Computed values

compound; space group; case; functional; remark; C_Q(¹⁷O) [MHz]; ∫(ρ↑ − ρ↓) dV over the atom's Voronoi cell [electrons]
alpha-quartz SiO2; P3221; interstitial Li, charge 0, spin 1/2, about C1 symmetry, nucleus: O with 2 Si at 1.60 to 1.76 Å and 1 Li at 1.82 Å, 1.76 Å from the atom with the most spin; r²SCAN on HSE06 geometries; "this charge is never the stable one; its structure isn't quite that of the measured centre"; -4.28; 0.121